DFT results

formula  space group  system  theory  remark  result
cubic Ir2Ta  Fd-3m  -  r2SCAN+rVV10  -  atomic volume 15.7 A^3/atom
cubic ZnPtRuTi  F-43m  -  MACE-MPA-0 (machine-learned potential)  -  bulk elastic modulus 228 GPa
trigonal Au3FeC6N6  P-31m  -  r²SCAN  doubtful: it includes the strain energy of another functional's geometry  formation energy per atom 0.45 eV atom⁻¹
HfNbCoGe2  C2/m  -1% biaxial strain in the (001) plane  r²SCAN  -  lattice parameter a 9.379 Å; cell parameter along the b axis 3.890 Å; c-axis length 9.495 Å; ρ_calc 10.23 g/cc; mean NN distance 2.425 Å; minimum first-shell distance around Ge 2.280 Å
Cs2LiCoF6  P-3m1  -  SevenNet-l3i5 (machine-learned potential)  -  lowest zone-center optical phonon frequency (negative if imaginary) 37.51 cm-1
tetragonal Sn2InCo4Sb  I4/mmm  -  MACE-MPA-0 (machine-learned potential)  without LO-TO splitting  highest phonon wavenumber at q = 0 (without LO–TO splitting) 211 cm-1
rhombohedral Hf3Sc5As8  R-3m  -  PBEsol  -  atomic volume 19.5 A^3/atom
L10 NiCo  P4/mmm  Cmmm starting structure  PET-OMat-S (machine-learned potential)  -  formation energy per atom 0.00 eV atom⁻¹